Computed values

| Compound | Symmetry | Case | Theory | Remark | Work function φ [eV] |
|---|---|---|---|---|---|
| Ag$_{5}$Se | P$\bar{6}$2m | (10$\bar{1}$0)-oriented surface, d$_{slab}$ = 8.7 Å | HSE | - | 4.06 |
| TiTe | Pnma | (110)-oriented surface, d$_{slab}$ = 9.7 Å | r²SCAN | - | 4.11 |
| Ag$_{3}$Au$_{4}$ | Immm | (001)-oriented surface, d$_{slab}$ = 10.0 Å | GGA-PBEsol | - | 5.03 |
| Al$_{4}$Pt$_{4}$Ba | - | (101)-oriented slab, film thickness ~8 Å, plane indexed on the ordered lattice, Zn replacing the outermost Al atoms | DFT-LDA | - | 4.57 |
| InCo$_{2}$Y | Pmma | (001)-oriented surface, d$_{slab}$ = 14.1 Å | GGA-PBEsol | - | 4.00 |
| MnMgGe | P4/nmm | (100)-oriented surface, d$_{slab}$ = 3.8 Å | r²SCAN+rVV10 | - | 4.04 |
| W$_{4}$NbS$_{5}$Se$_{5}$ | - | Bi$_\text{Se}$ (site 1 of 5) in a sheet, on 1 of 10 sublattice sites | HLE17 | doubtful | 6.32 |
| sanguite (CuKCl$_{3}$) | P2$_{1}$/c | (001)-oriented surface, d$_{slab}$ = 8.6 Å | vdW-DF2 | not the ground state | 6.16 |
| BeCu | Pm-3m | (110) surface, 20.7 Å film | GGA-PBEsol | - | 5.15 |
| Ga$_{12}$Mg | Im$\bar{3}$ | (001)-oriented surface, d$_{slab}$ = 11.6 Å | GGA-PBEsol | - | 4.25 |
| Mn$_{3}$Sb | - | (111)-oriented slab, ca. 9 Å thick, outermost manganese exchanged for iron | DFT-LDA | - | 4.71 |
| Ni$_{2}$PdB | Cmcm | (001)-oriented surface, d$_{slab}$ = 10.0 Å | EV93 | - | 3.56 |
| Mo$_{3}$Nb$_{2}$S$_{7}$Se$_{3}$ | - | Nb$_\text{Se}^{×}$ (site 2 of 3) in a sheet, simulation box of 30 atoms | r²SCAN+D3(BJ) | doubtful | 5.90 |
| Al$_{2}$BP$_{2}$As | I$\bar{4}$m2 | (100)-oriented surface, d$_{slab}$ = 5.5 Å | HSE | doubtful | 5.40 |
| BiPd$_{2}$Ca$_{2}$ | C2/c | (010)-oriented surface, d$_{slab}$ = 11.3 Å | r²SCAN+SOC | - | 3.51 |
| CuLa$_{2}$Si | R3m | (11$\bar{2}$0)-oriented surface, d$_{slab}$ = 4.2 Å | HSE | - | 2.74 |
| CrFeSi | F-43m | (110) surface, 16.8 Å film | MS2 | - | 4.62 |
| TaMnGe | P-62m | (10-10) surface, 5.6 Å film | GGA-PBEsol | - | 4.38 |
| Pb$_{3}$Ca$_{5}$ | P6$_{3}$/mcm | (10$\bar{1}$1)-oriented surface, d$_{slab}$ = 13.0 Å | HSE12s | - | 2.78 |
| CuK$_{2}$O$_{2}$ | I4/mmm | (110)-oriented surface, d$_{slab}$ = 10.9 Å | GGA-PBEsol | - | 3.67 |
| PtScGe | Pnma | (001)-oriented surface, d$_{slab}$ = 14.8 Å | r²SCAN | - | 3.50 |
| IrZrHf$_{2}$N | Cmcm | (110)-oriented surface, d$_{slab}$ = 6.2 Å | r²SCAN+rVV10+SOC | - | 3.11 |
| AgZn4 | Immm | (001) surface, 6.8 Å film | r²SCAN | - | 4.30 |
| InZnPtBa | R3m | (11$\bar{2}$0)-oriented surface, d$_{slab}$ = 4.5 Å | r²SCAN+SOC | - | 2.82 |